Task: estimate the PET-MAD-S 1.6 (machine-learned potential) result for the tellurium-I(10-11) surface (5.3 Å thick film).
Answer: surface formation energy 0.48 J m-2